{"formula": "K₂FeF₅", "sg": "P4/mmm", "xc": "PBEsol+DMFT", "largest lasting magnetic moment of any d shell in the paramagnetic regime [Bohr magnetons]": 4.789, "largest instantaneous d-shell magnetic moment [Bohr magnetons]": 4.809}
{"formula": "perovskite YRuO₃", "xc": "PBEsol+DMFT", "largest lasting magnetic moment of any d shell in the paramagnetic regime [Bohr magnetons]": 0.817, "largest instantaneous d-shell magnetic moment [Bohr magnetons]": 1.416, "quasiparticle mass enhancement 1/Z": 3.385}
{"formula": "MnAu₃In", "sg": "P2₁/m", "xc": "PBEsol+DMFT", "largest lasting magnetic moment of any d shell in the paramagnetic regime [Bohr magnetons]": 3.875, "largest instantaneous d-shell magnetic moment [Bohr magnetons]": 3.959}
{"formula": "manganese(II) nitride (Mn₃N₂)", "sg": "I4/mmm", "xc": "PBEsol+DMFT", "remark": "not the ground state", "largest lasting magnetic moment of any d shell in the paramagnetic regime [Bohr magnetons]": 3.716, "largest instantaneous d-shell magnetic moment [Bohr magnetons]": 3.888}
{"formula": "Ca₃Fe₂PbO₉", "sg": "P3̄m1", "xc": "PBEsol+DMFT", "largest lasting magnetic moment of any d shell in the paramagnetic regime [Bohr magnetons]": 3.185, "largest instantaneous d-shell magnetic moment [Bohr magnetons]": 3.423}
{"formula": "Nb₄W₂CoPt", "sg": "R3̄m", "xc": "PBEsol+DMFT", "largest lasting magnetic moment of any d shell in the paramagnetic regime [Bohr magnetons]": 0.923, "largest instantaneous d-shell magnetic moment [Bohr magnetons]": 1.731, "quasiparticle mass enhancement 1/Z": 1.762}
{"formula": "BiVH₆", "sg": "R3̄", "xc": "PBEsol+DMFT", "largest lasting magnetic moment of any d shell in the paramagnetic regime [Bohr magnetons]": 2.193, "largest instantaneous d-shell magnetic moment [Bohr magnetons]": 2.478}
{"formula": "TiAu2", "sg": "I4/mmm", "xc": "PBEsol+DMFT", "largest lasting magnetic moment of any d shell in the paramagnetic regime [Bohr magnetons]": 0.380, "largest instantaneous d-shell magnetic moment [Bohr magnetons]": 1.680, "quasiparticle mass enhancement 1/Z": 1.432}
{"formula": "YCo₂In", "sg": "P6₃/mmc", "xc": "PBEsol+DMFT", "largest lasting magnetic moment of any d shell in the paramagnetic regime [Bohr magnetons]": 0.678, "largest instantaneous d-shell magnetic moment [Bohr magnetons]": 1.542, "quasiparticle mass enhancement 1/Z": 2.266}
{"formula": "CoNi₂Sn₃", "sg": "P3̄m1", "xc": "PBEsol+DMFT", "largest lasting magnetic moment of any d shell in the paramagnetic regime [Bohr magnetons]": 0.132, "largest instantaneous d-shell magnetic moment [Bohr magnetons]": 1.337, "quasiparticle mass enhancement 1/Z": 1.264}
{"formula": "NiAuIn", "sg": "Imma", "xc": "PBEsol+DMFT", "largest lasting magnetic moment of any d shell in the paramagnetic regime [Bohr magnetons]": 0.074, "largest instantaneous d-shell magnetic moment [Bohr magnetons]": 0.980, "quasiparticle mass enhancement 1/Z": 1.304}
{"formula": "Ba₃NiO₄", "sg": "R3̄c", "case": "ε_biax = +1% in the (0001) plane, all other strains zero", "xc": "PBEsol+DMFT", "largest lasting magnetic moment of any d shell in the paramagnetic regime [Bohr magnetons]": 1.879, "largest instantaneous d-shell magnetic moment [Bohr magnetons]": 1.924}
{"formula": "Fe6CoPt2Ni", "sg": "P4mm", "case": "at 7.5 GPa", "xc": "PBEsol+DMFT", "largest lasting magnetic moment of any d shell in the paramagnetic regime [Bohr magnetons]": 2.639, "largest instantaneous d-shell magnetic moment [Bohr magnetons]": 2.848}
{"formula": "Sn2NbPbO6", "sg": "P4mm", "case": "on the lattice of Sn2TiPbO6", "xc": "PBEsol+DMFT", "largest lasting magnetic moment of any d shell in the paramagnetic regime [Bohr magnetons]": 0.308, "largest instantaneous d-shell magnetic moment [Bohr magnetons]": 1.452, "quasiparticle mass enhancement 1/Z": 1.417}
{"formula": "VSnTaS₆", "sg": "Cm", "xc": "PBEsol+DMFT", "largest lasting magnetic moment of any d shell in the paramagnetic regime [Bohr magnetons]": 1.739, "largest instantaneous d-shell magnetic moment [Bohr magnetons]": 2.267}
{"formula": "Nb₂WIrO₈", "sg": "Imm2", "xc": "PBEsol+DMFT", "largest lasting magnetic moment of any d shell in the paramagnetic regime [Bohr magnetons]": 0.151, "largest instantaneous d-shell magnetic moment [Bohr magnetons]": 1.419, "quasiparticle mass enhancement 1/Z": 1.045}
{"formula": "Cu2MnSiS3Se", "sg": "Cm", "case": "at 7.5 GPa", "xc": "PBEsol+DMFT", "largest lasting magnetic moment of any d shell in the paramagnetic regime [Bohr magnetons]": 4.743, "largest instantaneous d-shell magnetic moment [Bohr magnetons]": 4.771}
{"formula": "CoMn₂NbO₆", "sg": "P1", "xc": "PBEsol+DMFT", "largest lasting magnetic moment of any d shell in the paramagnetic regime [Bohr magnetons]": 4.707, "largest instantaneous d-shell magnetic moment [Bohr magnetons]": 4.737}
{"formula": "Fe₈Ag", "sg": "I4/mmm", "case": "biaxial ε∥ = -3.6%, (001) plane", "xc": "PBEsol+DMFT", "largest lasting magnetic moment of any d shell in the paramagnetic regime [Bohr magnetons]": 1.803, "largest instantaneous d-shell magnetic moment [Bohr magnetons]": 2.366}
{"formula": "Ti₆MgS₂", "sg": "P6̄2m", "xc": "PBEsol+DMFT", "largest lasting magnetic moment of any d shell in the paramagnetic regime [Bohr magnetons]": 0.150, "largest instantaneous d-shell magnetic moment [Bohr magnetons]": 1.707, "quasiparticle mass enhancement 1/Z": 1.223}
{"formula": "KRuO₃", "sg": "P2₁/c", "case": "biaxial ε∥ = +0.5%, (001) plane", "xc": "PBEsol+DMFT", "largest lasting magnetic moment of any d shell in the paramagnetic regime [Bohr magnetons]": 0.684, "largest instantaneous d-shell magnetic moment [Bohr magnetons]": 1.569}
{"formula": "VHfTaS₆", "sg": "R3", "xc": "PBEsol+DMFT", "largest lasting magnetic moment of any d shell in the paramagnetic regime [Bohr magnetons]": 1.823, "largest instantaneous d-shell magnetic moment [Bohr magnetons]": 2.302, "quasiparticle mass enhancement 1/Z": 3.276}
{"formula": "Sc₅Co₄Ga", "sg": "P4/mmm", "xc": "PBEsol+DMFT", "largest lasting magnetic moment of any d shell in the paramagnetic regime [Bohr magnetons]": 0.306, "largest instantaneous d-shell magnetic moment [Bohr magnetons]": 1.451, "quasiparticle mass enhancement 1/Z": 1.562}
{"formula": "VHf2SeS5", "sg": "Cm", "xc": "PBEsol+DMFT", "largest lasting magnetic moment of any d shell in the paramagnetic regime [Bohr magnetons]": 1.111, "largest instantaneous d-shell magnetic moment [Bohr magnetons]": 1.952, "quasiparticle mass enhancement 1/Z": 2.042}